First-principles data

KIr$_{2}$As$_{2}$ (I4/mmm) by r2SCAN+rVV10 => bulk modulus 67 GPa